According to harmonic transition-state theory on r²SCAN+rVV10//rev-vdW-DF2, the reaction RuCp(CO)* → Ru(CO)* + (Cp)* on Ru(10-15) (remark: the same calculation in rev-vdW-DF2 missed its lab check on barriers; an adsorbate's ring lies on the surface, and has nearly left its metal) has a log₁₀ of the forward rate constant k_f (s⁻¹) at 200 °C of 4.9, a log₁₀ of the forward rate constant k_f (s⁻¹) at 300 °C of 6.4 and a log₁₀ of the forward rate constant k_f (s⁻¹) at 400 °C of 7.5.

According to r²SCAN+rVV10//rev-vdW-DF2, the reaction Co(CO)4* → Co(CO)3* + CO* on Al/Co-terminated CoAl(110) precovered with 17.6 Co per nm² (0.91 nm² cell) (remark: the same calculation in rev-vdW-DF2 missed its lab check on clean surfaces' barriers; the energy of spin polarization is rev-vdW-DF2's; an adsorbed state may be short-lived; it may split as it lands; the slab's lower magnetic state isn't used; may be off by tenths of an eV, from the treatment of spin) has a reaction barrier measured from the adsorbed reactant of 0.20 eV.

According to DD-PBE0 on HSE06 geometries, Ag on Zn's site next to N on O's site in wurtzite ZnO [P63mc] (charge +1, spin 1/2, about Cs symmetry, nucleus: O with 4 Zn at 1.95 to 1.99 Å, 4.78 Å from the atom with the most spin, mean of 2 alike) (remark: this charge is never the stable one; the ground state is unsure) has an isotropic hyperfine interaction with the oxygen-17 nucleus of 7.24 MHz, an anisotropic part b of the ¹⁷O hyperfine interaction (A∥ = a_iso + 2b) of 2.41 MHz, an e²qQ/h for ¹⁷O of -0.90 MHz and a spin-up minus spin-down electron count in the atom's Voronoi cell of -0.015 electrons.

According to rev-vdW-DF2, the reaction HCOOH* → COOH* + H* on Rh(111) precovered with 1.3 hfac per nm² (1.57 nm² cell, hfac: hexafluoroacetylacetonate) (remark: this method missed its lab check on clean surfaces' barriers) has a reaction barrier measured from the adsorbed reactant of 0.46 eV and an activation energy of the reverse reaction from the separately adsorbed products of 1.08 eV.

According to optB88-vdW//rev-vdW-DF2, surface decomposition of COOH* to CO2* + H* on the Al termination of NiAl(100) (remark: the same calculation in rev-vdW-DF2 missed its lab check) has a reaction barrier measured from the adsorbed reactant of 0.76 eV.

At the RPBE//r²SCAN+rVV10 level, the reaction Ni* + 2 F* + 2 SiH4(g) → Ni vacancy + NiH2(g) + 2 SiH3F(g) at a top Ni atom (originally bonded to 5 F) on NiF2(110) (1.20 nm² cell) (remark: r2SCAN+rVV10 missed its lab check on which materials etch; another spin state is close in energy) shows an overall reaction energy, normalized per atom removed of 2.49 eV.

At the rev-vdW-DF2 level, the band of the O-H stretch of OH bonded to two Zn (one mode per cell) at the reacting site before the step O-H* + TiCl4 → O-TiCl3* + HCl on amorphous InGaZnO4 with 6.9 OH/nm² (computational cell 1.2 nm² in area) (remark: not checked against measurements; one small patch, and a learned potential made the glass) shows an IR intensity per cell from the dynamic dipole normal to the surface of 20 km/mol.

According to r²SCAN on HSE06 geometries, the Hf–Y complex (Hf_Al–Y_Al) in wurtzite AlN (charge 0, spin 1/2, about C1 symmetry, nucleus: Hf with 4 N at 2.02 to 2.10 Å, part of the defect and with the most spin) (remark: hardly checked against measurements for such a metal; the orbital term is left out, and may be large; the isotropic part lacks core polarization) has an A_iso(¹⁷⁷Hf) of 113 MHz and a ¹⁷⁷Hf anisotropic hyperfine parameter b (A∥ = a + 2b) of 24.6 MHz.